Calculated properties

Crystal, System, Functional, Remark, Result
baddeleyite-type hafnium dioxide, "Co_i, net spin 2 μB at charge +1 and 1 μB at charge 0, in a metastable form at charge +1", HISS, such values missed their lab check, vertical absorption energy for exciting an electron from the defect at charge 0 to the conduction band 2.63 eV
beta-trisilicon tetranitride, "P_Si, net spin 0 μB at charge +1 and 1 μB at charge 0", r2SCAN meta-GGA, one charge is never the lowest (negative U); such energies were too low in their lab check, "vertical absorption energy for exciting an electron from the defect at charge 0 to the conduction band 2.93 eV; vertical luminescence energy for valence-band hole capture, initial defect charge 0 2.06 eV"
monoclinic gallia, "C_O, on the O site with 3 Ga neighbours at a mean 1.91 Å, net spin 1 μB at charge +3 and 0 μB at charge +2, in a metastable form at charge +3", r2SCAN meta-GGA, it has rearranged away from the named sites; one charge is never the lowest (negative U); the host also self-traps holes; such energies were too low in their lab check, vertical photoionization energy for hole emission from charge state +3 2.16 eV